DFT results

## Zr2N2S(0001)/MoSe2(0001) heterointerface
r²SCAN+rVV10 with HSE06 band edges results
valence offset (film less substrate): -0.237 eV
conduction offset (film less substrate): -0.207 eV

## Si/Ge on Si(001)
HSE06 + spin-orbit coupling results
electron barrier from the first layer into the second: 0.394 eV
hole barrier from the first layer into the second: -1.06 eV
theoretical first layer's gap: 1.12 eV
theoretical second layer's gap: 0.457 eV
observed: the interface of Si with Ge: conduction band offset 0.26 eV (in size, capacitance-voltage), valence band offset 0.4 eV (Ge's edge is the higher, inferred from common Al2O3 conduction band reference, not a direct heterojunction, internal photoemission)

## Mg3P2(110)/BAs(110) heterointerface
r²SCAN+rVV10 with HSE06 band edges results
valence offset (film less substrate): -1.43 eV
conduction offset (film less substrate): -0.952 eV

## AgTaO3/KTaO3 heterojunction on KTaO3(001)
a dielectric-dependent hybrid + spin-orbit coupling results
hole barrier from the first layer into the second: 0.693 eV
theoretical first layer's gap: 3.23 eV
theoretical second layer's gap: 3.77 eV